Computed values

Calculations on the Mo–F complex (Mo_In–F_i) in bixbyite In2O3 (charge +1, spin 1/2, on the In site with 6 O at a mean 2.19 Å, about C1 symmetry, nucleus: F with 1 Mo at 2.07 Å, 2 In at 2.21 to 2.37 Å and 2 O at 2.30 to 2.36 Å, part of the defect, 2.07 Å from the atom with the most spin) with r2SCAN on HSE06 geometries (remark: in a test radical the isotropic part was over 25% off the all-electron value) yield an a_iso(¹⁹F) of 20.8 MHz and a ¹⁹F dipolar hyperfine coupling T (A∥ = A_iso + 2T) of 20.3 MHz. With r2SCAN on HSE06 geometries, we obtain for the F–F complex (F_O–F_i) in monoclinic ZrO2 in P2_1/c (charge +1, spin 1/2, on the O site with 3 Zr at a mean 2.09 Å, about C1 symmetry, nucleus: F with 1 O at 2.09 Å, 3 Zr at 2.18 to 2.63 Å and 1 F at 2.24 Å, part of the defect, 2.09 Å from the atom with the most spin) (remark: in a test radical the isotropic part was over 25% off the all-electron value) an a_iso(¹⁹F) of 291 MHz and a ¹⁹F dipolar hyperfine coupling T (A∥ = A_iso + 2T) of 274 MHz. Calculations on the F–Mg complex (F_O–Mg_Al) in theta-Al2O3 (charge -1, spin 1/2, on the O site with 3 Al at a mean 1.83 Å and the Al site with 6 O at a mean 1.93 Å, about C1 symmetry, nucleus: F with 2 Al at 1.85 to 1.89 Å and 1 Mg at 2.14 Å, part of the defect, 1.89 Å from the atom with the most spin) with PBEsol on HSE06 geometries (remark: this charge is never the stable one; in a test radical the isotropic part was over 25% off the all-electron value) yield an a_iso(¹⁹F) of 1077 MHz and a ¹⁹F dipolar hyperfine coupling T (A∥ = A_iso + 2T) of 43.0 MHz. With r2SCAN on HSE06 geometries, we obtain for the Ca–F complex (Ca_Ga–F_O) in monoclinic Ga2O3 (charge +1, spin 1/2, on the O site with 3 Ga at a mean 1.91 Å and the Ga site with 6 O at a mean 2.00 Å, about C1 symmetry, nucleus: F with 2 Ga at 1.90 to 2.18 Å and 1 Ca at 2.24 Å, part of the defect, 3.58 Å from the atom with the most spin) (remark: in a test radical the isotropic part was over 25% off the all-electron value) an a_iso(¹⁹F) of -0.46 MHz and a ¹⁹F dipolar hyperfine coupling T (A∥ = A_iso + 2T) of 0.98 MHz.